[DFT-r2SCAN] AlZnTi2 (No. 123), (102) face: surface energy per unit area = 1.80 J m-2
[DFT-r2SCAN] VRaS3 (No. 36), (111) face (remark: may be polar): surface energy per unit area = 0.43 J m-2
[DFT-r2SCAN] GaZnAsS (No. 160), (11-20) face: surface energy per unit area = 0.59 J m-2
[DFT-r2SCAN] Nb4NiSi (P4/mcc), (211) surface, no spin: surface energy per unit area = 2.52 J m-2
[r2SCAN+rVV10] KBaCu2Te4 (I4mm), (116) surface: surface energy per unit area = 0.45 J m-2
[DFT-r2SCAN] Sn4Au4Ba3 (No. 71), (001) face: surface energy per unit area = 0.63 J m-2
[r2SCAN+rVV10] Zn5Se4S (P3m1), (11-20) surface: surface energy per unit area = 0.51 J m-2
[DFT-r2SCAN] Al4Ga2O9 (No. 12), (100) face: surface energy per unit area = 0.82 J m-2
[DFT-r2SCAN] NbVInC (P63mc), (10-10) surface: surface energy per unit area = 1.82 J m-2
[DFT-r2SCAN] K3PS4 (No. 62), (111) face: surface energy per unit area = 0.26 J m-2
[DFT-r2SCAN] Sn2Au2Cs (No. 139), (001) face (remark: perhaps lowered by a distortion): surface energy per unit area = 0.35 J m-2
[DFT-r2SCAN] Ga5NiLu3 (No. 189), (21-31) face, spin polarisation off: surface energy per unit area = 1.50 J m-2
[r2SCAN+rVV10] DySbTe3 (No. 160), (01-18) face: surface energy per unit area = 0.47 J m-2
[DFT-r2SCAN] Pd3La2Si (No. 25), (102) face: surface energy per unit area = 0.93 J m-2
[r2SCAN+rVV10] In3SbSe6 (P-1), (001) surface: surface energy per unit area = 0.17 J m-2
[r2SCAN+rVV10] Ga2Ag2TeSe3 (No. 5), (11-1) face: surface energy per unit area = 0.44 J m-2